Simulation summary

Ag₈Ga₂Sn [Imm2, orthorhombic] by r²SCAN -> width of the hyperbolic region 0.00 eV, mean imaginary part of the interband dielectric function from 800 to 2500 nm 46